First-principles data

[HISS] baddeleyite-type hafnia, Li substituting for Hf, net spin 3 μB at charge +2 and 2 μB at charge +1 (remark: the same atoms are lower as another defect; the spin is unsure; the host also self-traps holes; such values missed their lab check): vertical absorption energy for exciting a valence band electron to the defect at charge +2 = 2.22 eV